First-principles data

## the reaction Zn(C2H5)2* → Zn(C2H5)* + C2H5* on Ru(0001) precovered with 4.9 C2H5 per nm², 1.02 nm² cell
RPBE//rev-vdW-DF2 results
remark: an adsorbed state may be short-lived; the layer has a lower arrangement that the search missed; the search may have missed a lower arrangement of the layer; no saddle, as the path falls straight to the products; the reactant is unbound in this method, so this means little
barrier along the proposed path, relative to the adsorbed reactant: 0.23 eV